{"formula": "amorphous InGaZnO4", "case": "O atom (bonded to 3 Ga; 3.59 Å from the defect) at interstitial H (charge +1; as a hydroxyl; nearest metals Zn at 2.2 Å, In at 2.6 Å, Ga at 2.7 Å, In at 2.8 Å and Ga at 2.9 Å)", "xc": "LAK on r²SCAN geometries", "remark": "such values missed their lab check; a learned potential made the glass", "¹⁷O C_Q [MHz]": 5.57}
{"formula": "NH2 on α-quartz SiO2(0001) with 9.7 geminal silanols per nm²", "case": "molecularly adsorbed at 0.70 per nm²", "xc": "ωB97M-V//r²SCAN+rVV10", "remark": "the same calculation in r2SCAN+rVV10 missed its lab check", "binding energy to the surface (negative if bound) [eV]": -0.35}